Simulation summary

B-doped Ru(10-10) (one substitutional dopant, site 0.7 Å below the surface) was studied in rev-vdW-DF2, where its height h of B above the top atoms of the bare surface equals -0.98 Å, its distance of B from the ideal lattice position equals 0.60 Å, its nearest B–Ru separation equals 2.20 Å, its Bader net atomic charge Q(B) equals -0.13 e and its greatest distance moved by a host atom equals 0.13 Å.

Within r²SCAN, B_{Si}–F_{O} in zircon-type hafnium silicate (charge 0, Cs symmetry, atom: the defect's B, with 3 O as neighbours) is found to have a highest local vibrational mode (LVM) frequency with only this atom allowed to move of 1072 cm-1, a ν̃_E (intermediate-stiffness axis, all other atoms fixed) of 961 cm-1 and an Einstein wavenumber along the softest principal axis (all other atoms fixed) of 606 cm-1.

Interstitial Rh in wurtzite GaN (space group P63mc) (net spin 0 μB at charge +3 and 1 μB at charge +2) was studied in DD-r2SCAN + one-dimensional multiphonon theory with HSE06 coupling (remark: the repulsion is overstated; such values missed their lab check badly, and real capture can be far faster), where its direct non-radiative multiphonon capture cross-section for holes at 300 K, defect initially in charge state +2 equals 1.2e-20 cm².

S substituting for Co at the coincidence interface of B20 CoSi(001) with Ru(0001) (one solute atom per 0.96 nm², matched at 5:15 surface cells, rotated by 11.6°, Ru strained by 2.5% and -1.4%) was studied in r²SCAN (remark: this method missed its lab check; an idealized interface, with no sites tried inside the Ru; the host has moments that may be an artifact; the interface was relaxed in a higher electronic state; the conductor would break within itself first), where its change in ideal work of separation per segregant atom, Rice-Wang thermodynamic model, segregant on the CoSi fracture surface (negative if embrittling) equals -1.82 eV and its change in interfacial work of separation ΔW_sep per area, solute on the CoSi side after fracture equals -0.30 J m⁻².

Within CCSD(T)//ωB97X-D3(BJ), the gas-phase dissociative ionization e⁻ + nBuOH → nBu⁺ (rearranged) + OH + 2 e⁻ (parent molecule: 1-butanol) is found to have a thermochemical onset at 0 K of 11.10 eV.

Within PBEsol, the B step (close-packed, with a triangular microfacet) on the (111) surface of nickel disilicide (fluorite structure, unreconstructed, terrace ending in a whole Si-Ni-Si layer, one layer high, from the vicinal (331) surface with terraces 7.7 Å wide, lowest-energy edge termination in PBEsol at midway chemical potentials, whose least coordinated atom is Ni with 6 neighbours, stoichiometric, for the Ni atom with 7 neighbours within 2.80 Å) is found to have a displacement u⊥ from the bulk lattice site (normal to the vicinal plane, positive outwards) of 0.05 Å, a mean signed deviation of bond lengths from their bulk values of 0.2 % and an εd − EF (occupied states only) of -3.17 eV.

A free-standing 1.17 nm diameter [100] nanowire of ruthenium aluminide (space group Pm-3m, no. 221) (24 atoms per repeat, as Al12Ru12) was studied in PBEsol on rescaled r2SCAN geometries (remark: this method missed its lab check on elements' work functions), where its Φ equals 4.51 eV.

Within r2SCAN ΔSCF on r2SCAN+rVV10 geometries, a C atom (bonded to 3 H and C; one of 2 alike) of intact adsorbed Ru(EtCp)2 on pristine monoclinic ZrO2(-111) (coverage 0.75 per nm²) (remark: not checked against measurements) is found to have a core-level C 1s binding-energy shift (relative to C bonded to 3 H and C in gaseous Ru(EtCp)2) of -0.23 eV, an initial-state part of the C 1s shift (relative to C bonded to 3 H and C in gaseous Ru(EtCp)2) of 0.79 eV and a final-state (screening) part of the C 1s shift (relative to C bonded to 3 H and C in gaseous Ru(EtCp)2) of -1.02 eV.

Within DD-RSH-CAM, a Si_{Y} center in bixbyite yttrium oxide (on the 24d site with 6 O neighbours at a mean 2.28 Å) (remark: this charge state isn't settled) is found to have a d_min(Si–O), q = -3 of 1.78 Å and a magnitude of the Si displacement from its lattice site for defect charge -3 of 0.98 Å.

Within HSE06 (relaxed in HSE06), F interstitial in low-density amorphous InGaZnO4 (5.53 g/cm³) (at a site where it rests at charge -1 as a fluoride ion, with F bonded to Ga at 2.00 Å, In at 2.20 Å, Fermi level at the conduction band minimum, against ½F2) (remark: a learned potential made the glass; not checked against measurements; one site in one model) is found to have an E^f (q = -1) of -3.14 eV.

Within one-shot HSE06 on r2SCAN+rVV10 orbitals and geometries, a free-standing (111) film of 3 cation layers cut from monoclinic (P21/c) HfO2 (in-plane lattice relaxed, with areas as cut, bare) (remark: this method missed its lab check; the k-mesh can miss a band edge) is found to have an ionisation potential from the bulk valence band maximum averaged over the two faces of 8.10 eV.

a single Co adatom on Rh(111) was studied in PBEsol, where its shortest adatom–Rh bond length at the saddle point of the hop with the lowest activation energy equals 2.27 Å, its elevation above the unadsorbed surface's outermost atom at the activated state of the easiest hop equals 1.76 Å, its Bader charge at the saddle point for the most favorable hop equals 0.31 e and its unsigned Hirshfeld spin moment of the adatom in the transition state for the easiest hop equals 2.16 μ_B.

An O atom (neighbours Ga at 1.88 Å (which has 4 O), In at 2.10 Å (5 O), In at 2.11 Å (4 O); 2.62 Å from the defect) at an O vacancy (charge 0; the missing O was bonded to 4 In; nearest metals In at 1.7 Å, In at 1.9 Å, In at 2.4 Å, In at 2.7 Å and In at 3.5 Å) in amorphous multicomponent oxide with In, Ga and Zn cations in a mole ratio of 4:1:1 was studied in r2SCAN with a full core hole (remark: such values missed their lab check; a learned potential made the glass), where its O K-edge onset energy relative to that of the same atom in the defect-free cell equals -0.34 eV and its centre-of-gravity shift of the O K-edge absorption spectrum with respect to the same atom in the defect-free cell equals -0.36 eV.

Within r2SCAN+rVV10, [AlMe2Cl]2 adsorbed on bare Cu(111) (coverage 0.67 per nm², intact) (remark: at best metastable, as a reacted form is lower in r2SCAN+rVV10) is found to have an E_def(surface) of 0.01 eV, a distortion energy of the adsorbate, E_dist,ads of 0.04 eV, an interaction term of the adsorption energy, with adsorbate and surface in their deformed geometries of -0.76 eV and a non-local van der Waals contribution to the adsorption energy of -0.55 eV.

the Σ3 (112)[1-10] symmetric tilt CSL boundary in CsCl-type NiAl with Al substituted by Si (one solute atom per 0.80 nm²) was studied in PBEsol (remark: not checked against measurements), where its E_seg,min (from a substitutional site in bulk NiAl, negative if bound) equals -0.09 eV.

Within r2SCAN+rVV10//rev-vdW-DF2, Ir(CH2CHCHCH2)(a) → Ir(a) + CH2CHCHCH2(a) on the (211) face of iridium (remark: the same calculation in rev-vdW-DF2 missed its lab check; the barrier may be too low, as DFT didn't follow the whole path; the saddle is mainly another motion than the bond's breaking) is found to have a forward activation barrier from the adsorbed reactant of 0.95 eV.